According to GFN1-xTB (tight binding), SnSi₇C₈ (P4̄m2, no. 115) has a volume of 11.5 Å³/atom.
At the r2SCAN meta-GGA level, magnesium hafnate (Cmcm, no. 63) shows a volume of 11.1 Å³/atom.
According to GGA-PBEsol, Zn₅HgCdS₇ (R3m, no. 160) has a volume of 20.8 Å³/atom.
At the DFT-LDA level, In3Al3N2As4 (P3m1) shows a volume of 20.4 Å³/atom.